{"compound": "orthorhombic B1 Cl1 N2 Sr2", "space_group": "Pnma", "system": "gap: G0W0, wavelength: 589, thickness: 500", "method": "an independent-particle absorption spectrum (r2SCAN+rVV10, shifted to G0W0's gap)", "theoretical absorption onset offset E_onset − Eg [eV]": 0.91, "RI at 589 nm": 1.83, "birefringence at 589 nm": 0.127}
{"compound": "trigonal Cd1 Cl2 P4 Si4", "space_group": "P-3m1", "method": "r2SCAN+rVV10", "theoretical VBM–CBM gap [eV]": 0.8}
{"compound": "rhombohedral F3 Pb1 Rb1", "space_group": "R3c", "method": "DFT (PBEsol)", "theoretical VBM–CBM gap [eV]": 3.7}
{"compound": "tetragonal Cs2 F6 Mn1 Na1", "space_group": "I4/mmm", "method": "r2SCAN+U", "remark": "the magnetic order is undecided", "net spin moment [μB/atom]": 0.4}